DFT results

At the r2SCAN meta-GGA level, CsTa12Ge3C6Cl6 (space group P-62m) shows a volume of 17.5 Å³ per atom.
At the r2SCAN meta-GGA level, the (310) orthorhombic Hf3O surface (space group Cmmm, no. 65) shows a work function of 4.26 eV.
At the the study of adsorption in HSE06+D4 (starting from r2SCAN's structures) level, the (0001) surface of Co10Ni3Si30 (space group R-3m) shows an adsorption energy of H by HSE06+D4 of -0.64 eV, an adsorption energy of S by HSE06+D4 of -0.46 eV and an adsorption energy of H less that of S by HSE06+D4 of -0.18 eV.
At the r2SCAN meta-GGA level, Sc2Ti2N3 (space group R-3m) shows a bulk modulus of 200 GPa.
According to DFT (PBEsol), orthorhombic Ac3MgIr (space group Cmcm, no. 63) has a formation energy of -0.29 eV per atom.
At the LDA against the same structure relaxed again level, pyrochlore gadolinium pyrogermanate (compare: structure) shows an energy in LDA above the lower structure in its try's report of -52 meV per atom.
At the r2SCAN meta-GGA level, the (312) tetragonal Sc2ZrWOs4 surface (space group P4/mmm, no. 123) shows a work function of 3.64 eV.
According to r2SCAN meta-GGA, rhombohedral zinc hexafluorostannate (space group R-3, no. 148) has a calculated least direct gap of 4.65 eV.
In the lab, AlAs (F-43m) shows a shear modulus of 42.4 GPa and a Young's modulus of 116 GPa. According to r2SCAN meta-GGA, NiAs-type AlAs (space group P63/mmc) has a shear modulus of 42 GPa and a Young's modulus of 110 GPa.
According to DFT (PBEsol), the (01-11) surface of PbSiC2 (space group P3m1) (remark: may be polar) has a surface energy of 0.42 J/m².
According to r2SCAN meta-GGA, the (001) monoclinic Cs4ZnSe3 surface (space group P2_1/m, no. 11) has a surface energy of 0.12 J/m².
According to HSE06 with spin-orbit coupling, monoclinic RbCuPdSe5 (space group P2_1/m, no. 11) has an excess of the least direct gap over the band gap by HSE06 with spin-orbit coupling of 0.08 eV and a narrowing of HSE06's band gap by spin-orbit coupling of 0.01 eV.
At the r2SCAN meta-GGA level, cubic Ni6Zn3Al2Ge3 (space group Ia-3, no. 206) shows a bulk modulus of 153 GPa.
At the r2SCAN+U level, La2NiO4 (space group Cmce) shows a shear modulus of 70 GPa and a Young's modulus of 181 GPa.
According to r2SCAN meta-GGA, tetragonal Hf9GaGe4 (space group I4/mcm, no. 140) has a shear modulus of 88 GPa and a Young's modulus of 218 GPa.
According to HSE06 hybrid DFT, tetragonal barium peroxide has a calculated band gap of 3.84 eV.